First-principles data

compound & space group & case & method & remark & result \\
\hline
Ti4N & Cmmm & - & DFT-PBEsol & - & mean density of states in a window of roughly ±0.4 eV centred on E_F 0.901 states/eV per atom \\
NbIrNiZn & I-4m2 & Cu substituting for Ni, 1 in 8 & DFT (r2SCAN) & doubtful: the average over energy may be far from the value at the Fermi level itself, and can even change the other way & mean density of states in a window of roughly ±0.4 eV centred on E_F 0.531 states/eV per atom \\
ScCu5Sn2 & P4/mmm & Y substitutional on Sc, 1 of 4 replaced & hybrid DFT (HSE06) & - & mean density of states in a window of roughly ±0.4 eV centred on E_F 0.247 states/eV per atom \\
Y2SiS & I41/amd & neutral S vacancy, 32-atom supercell & r2SCAN+SOC & - & mean density of states in a window of roughly ±0.4 eV centred on E_F 0.270 states/eV per atom \\
Mg2YSnN & P4/mmm & neutral antisite Sn on the Y sublattice, 30-atom supercell & DFT (LDA) & - & mean density of states in a window of roughly ±0.4 eV centred on E_F 0.163 states/eV per atom \\
V15W & Cmmm & neutral vanadium vacancy (site 4 of 7), 32-atom supercell & HISS & - & mean density of states in a window of roughly ±0.4 eV centred on E_F 1.007 states/eV per atom \\
Zr4Mo4CN7 & Pm & neutral Zr vacancy (site 2 of 4), 32-atom supercell & DFT-PBEsol & - & mean density of states in a window of roughly ±0.4 eV centred on E_F 0.355 states/eV per atom \\
Mg4IrPtAl2 & P-6m2 & - & DFT (LDA) & - & mean density of states in a window of roughly ±0.4 eV centred on E_F 0.443 states/eV per atom \\
V5Ga2Si & Fmmm & neutral Ga vacancy, 32-atom cell & DFT-PBEsol & - & mean density of states in a window of roughly ±0.4 eV centred on E_F 0.702 states/eV per atom \\
Mn3Co4Pt & P-4m2 & Ir substitutional on Co (site 2 of 3), 1 of 16 replaced & N12 & doubtful: the cells may be in different spin or electronic states, so their differences needn't come from the stated change & mean density of states in a window of roughly ±0.4 eV centred on E_F 1.483 states/eV per atom; spin polarisation near the Fermi level 9.95 %; total spin moment m_s of the cell 9.299 μB; largest atomic spin magnetic moment 2.712 μB \\
MoW8Ir3Pt3Al9 & P1 & - & hybrid DFT (HSE06) & doubtful: the cell isn't fully relaxed & mean density of states in a window of roughly ±0.4 eV centred on E_F 0.493 states/eV per atom; Mo3IrPtAl3–W3IrPtAl3 mixing energy (P3 endmembers as reference) 0.768 meV per atom \\
Si8C2Sn3Ge3 & C2 & - & hybrid DFT (HSE06) & - & mean density of states in a window of roughly ±0.4 eV centred on E_F 0.058 states/eV per atom \\
TaRhCoZn & F-43m & neutral Zn vacancy, 32-atom supercell & DFT (r2SCAN) & - & mean density of states in a window of roughly ±0.4 eV centred on E_F 0.397 states/eV per atom; spin polarisation near the Fermi level 66.69 %; total spin moment m_s of the cell 6.234 μB; largest atomic spin magnetic moment 1.194 μB \\
Sn3Ge3Si2C4 & P1 & - & DFT (r2SCAN) & - & mean density of states in a window of roughly ±0.4 eV centred on E_F 0.100 states/eV per atom; Ge3SiC2–Sn3SiC2 mixing energy (Cm endmembers as reference) 23.23 meV per atom \\
FeCo7Ni2 & P3m1 & - & hybrid DFT (HSE06) & - & mean density of states in a window of roughly ±0.4 eV centred on E_F 0.379 states/eV per atom; spin polarisation near the Fermi level -42.06 %; largest atomic spin magnetic moment 3.138 μB \\
CoNi3Cu4 & P4mm & - & DFT-PBEsol & - & mean density of states in a window of roughly ±0.4 eV centred on E_F 0.880 states/eV per atom; spin polarisation near the Fermi level -54.62 %; largest atomic spin magnetic moment 1.657 μB \\